DFT-PBE run on PdPt2Ni (space group Pmmm), -1.2% uniaxial strain along [010] finished: distance from Pd to its farthest first-shell neighbor = 2.786 Å, average lateral strain = 0.494 %